Computed values

With hybrid DFT (HSE06), we obtain for Hg3K2Se4 (No. 21) a magnetization M of 0.00 μ_B/atom.